DFT results

| compound | symmetry | case | method | remark | formation energy per atom [eV/atom] | observed |
|---|---|---|---|---|---|---|
| vanadyl phosphate | P4/nmm, No. 129 | started as P4/nmm | RPA@r²SCAN | - | -2.30 | VPO5 (phase not stated): formation enthalpy -1658.5 kJ/mol (298 K) |
| Gd2Ni2In | P4/mbm | - | DFT-PBEsol | - | -0.51 | - |
| W-Mo compound WMo8 | I4/mmm, No. 139 | - | DFT-HSE06 | doubtful: it includes the strain energy of another functional's geometry | 0.00 | - |
| YAlCu2O2Se2 | P4mm, No. 99 | - | MACE-MPA-0 (machine-learned potential) | - | -1.57 | - |
| WMoSi3C5 | R3m | - | DFT-r2SCAN | - | 0.13 | - |
| W-Cr-Mo compound W2CrMo | P4/mmm, No. 123 | - | RPA@r²SCAN | - | 0.04 | - |
| Ta2MoTe6 | P-6m2 | - | rev-vdW-DF2 | - | -0.27 | - |
| CdMgSeTe | R3m, No. 160 | - | DFT (LDA) | - | -0.70 | - |